r²SCAN+rVV10 predicts that InCe$_3$Tl$_4$Se$_8$ (#166) has a partial DOS of Se 4p states at E$_F$ per eV and Se atom of 0.007.

r²SCAN gives AcAg4Cd2 (I4/mmm) a partial DOS of Ac 6d states at E$_F$ per eV and Ac atom of 1.18, a partial DOS of Ac 5f states at E$_F$ per eV and Ac atom of 0.22, a partial DOS of Ag 4d states at E$_F$ per eV and Ag atom of 0.039 and a partial DOS of Cd 4d states at E$_F$ per eV and Cd atom of 0.008.